DFT results

Within r2SCAN+rVV10, Nd4SbTe3 (Cmmm) (remark: 4f levels left out) is found to have a calculated band gap of 0.00 eV.